* SmMn₄Al₈ (I4/mmm, tetragonal): DFT (r2SCAN) highest spin magnetic moment μ_spin in any atom-centred sphere with 4f moments left out 2.81 Bohr magnetons, total energy of the lowest non-AM ordering minus that of the lowest AM ordering -61 meV per magnetic atom
* TmCr2Si2 (I4/mmm): DFT (r2SCAN) highest spin magnetic moment μ_spin in any atom-centred sphere with 4f moments left out 2.78 Bohr magnetons
* TbCr₄Al₈ (I4/mmm, tetragonal): DFT (r2SCAN) highest spin magnetic moment μ_spin in any atom-centred sphere with 4f moments left out 2.90 Bohr magnetons, total energy of the lowest non-AM ordering minus that of the lowest AM ordering -205 meV per magnetic atom
* Pr6Fe13Pb (I4/mcm): DFT (r2SCAN) highest spin magnetic moment μ_spin in any atom-centred sphere with 4f moments left out 2.91 Bohr magnetons, total energy of the lowest non-AM ordering minus that of the lowest AM ordering -177 meV per magnetic atom
* Tb₃ReO₇ (Amm2, orthorhombic): DFT (r2SCAN) highest spin magnetic moment μ_spin in any atom-centred sphere with 4f moments left out 0.82 Bohr magnetons, total energy of the lowest non-AM ordering minus that of the lowest AM ordering -58 meV per magnetic atom
* Pm₆CoCl₁₀ (P-1, triclinic): r2SCAN+rVV10 highest spin magnetic moment μ_spin in any atom-centred sphere with 4f moments left out 0.44 Bohr magnetons
* Tb5CuBi3 (P-62m): r2SCAN+rVV10 highest spin magnetic moment μ_spin in any atom-centred sphere with 4f moments left out 0.16 Bohr magnetons
* TbCrB₄ (Pbam, orthorhombic): DFT (r2SCAN) highest spin magnetic moment μ_spin in any atom-centred sphere with 4f moments left out 1.67 Bohr magnetons, total energy of the lowest non-AM ordering minus that of the lowest AM ordering -208 meV per magnetic atom
* NdFeSi (P4/nmm): DFT (r2SCAN) highest spin magnetic moment μ_spin in any atom-centred sphere with 4f moments left out 2.43 Bohr magnetons
* PrCr₂Si₂C (P4/mmm, tetragonal): DFT (r2SCAN) highest spin magnetic moment μ_spin in any atom-centred sphere with 4f moments left out 1.50 Bohr magnetons, total energy of the lowest non-AM ordering minus that of the lowest AM ordering -178 meV per magnetic atom
* Dy₆Co₂Ga (Immm, orthorhombic): DFT (r2SCAN) highest spin magnetic moment μ_spin in any atom-centred sphere with 4f moments left out 0.82 Bohr magnetons
* TmMn₆Ge₆ (P6/mmm, hexagonal): DFT (r2SCAN) highest spin magnetic moment μ_spin in any atom-centred sphere with 4f moments left out 2.44 Bohr magnetons, total energy of the lowest non-AM ordering minus that of the lowest AM ordering -181 meV per magnetic atom
* ErCu(TeO₃)₂Br (P2₁/c, monoclinic): r2SCAN+U highest spin magnetic moment μ_spin in any atom-centred sphere with 4f moments left out 0.71 Bohr magnetons, total energy of the lowest non-AM ordering minus that of the lowest AM ordering -3.8 meV per magnetic atom
* double perovskite LiSm₂IrO₆: DFT (r2SCAN) highest spin magnetic moment μ_spin in any atom-centred sphere with 4f moments left out 0.80 Bohr magnetons, total energy of the lowest non-AM ordering minus that of the lowest AM ordering -21 meV per magnetic atom
* Dy₂CoGe₂ (C2/m, monoclinic): DFT (r2SCAN) highest spin magnetic moment μ_spin in any atom-centred sphere with 4f moments left out 1.22 Bohr magnetons
* HoMn12 (I-4m2): DFT (r2SCAN) highest spin magnetic moment μ_spin in any atom-centred sphere with 4f moments left out 3.78 Bohr magnetons, total energy of the lowest non-AM ordering minus that of the lowest AM ordering -21 meV per magnetic atom
* PrVGe₃ (P6₃/mmc, hexagonal): DFT (r2SCAN) highest spin magnetic moment μ_spin in any atom-centred sphere with 4f moments left out 1.56 Bohr magnetons, splitting between spin-up and spin-down bands averaged over the top 1 eV of filled states 0.041 eV, average spin splitting within 1 eV above the conduction band minimum 0.055 eV, maximum spin polarisation of the current 0.0 %, total energy of the lowest non-AM ordering minus that of the lowest AM ordering 48 meV per magnetic atom
* TbCo₂Ge₂ (I4/mmm, tetragonal): DFT (r2SCAN) highest spin magnetic moment μ_spin in any atom-centred sphere with 4f moments left out 0.93 Bohr magnetons
* quadruple perovskite HoCu₃Fe₄O₁₂: r2SCAN+U highest spin magnetic moment μ_spin in any atom-centred sphere with 4f moments left out 3.89 Bohr magnetons, total energy of the lowest non-AM ordering minus that of the lowest AM ordering -59 meV per magnetic atom
* Ba₂Tb₂Mn₄O₁₁ (Ibam, orthorhombic): r2SCAN+U highest spin magnetic moment μ_spin in any atom-centred sphere with 4f moments left out 3.26 Bohr magnetons, splitting between spin-up and spin-down bands averaged over the top 1 eV of filled states 0.009 eV, average spin splitting within 1 eV above the conduction band minimum 0.012 eV
* HoMn₄Al₈ (I4/mmm, tetragonal): DFT (r2SCAN) highest spin magnetic moment μ_spin in any atom-centred sphere with 4f moments left out 2.72 Bohr magnetons, total energy of the lowest non-AM ordering minus that of the lowest AM ordering -69 meV per magnetic atom
* Dy3ReO7 (C2221): DFT (r2SCAN) highest spin magnetic moment μ_spin in any atom-centred sphere with 4f moments left out 0.83 Bohr magnetons, splitting between spin-up and spin-down bands averaged over the top 1 eV of filled states 0.013 eV, average spin splitting within 1 eV above the conduction band minimum 0.004 eV, total energy of the lowest non-AM ordering minus that of the lowest AM ordering 1.8 meV per magnetic atom
* Ho3CrB7 (Cmcm): DFT (r2SCAN) highest spin magnetic moment μ_spin in any atom-centred sphere with 4f moments left out 1.57 Bohr magnetons
* PrMn₂Ge₂ (I4/mmm, tetragonal): DFT (r2SCAN) highest spin magnetic moment μ_spin in any atom-centred sphere with 4f moments left out 3.67 Bohr magnetons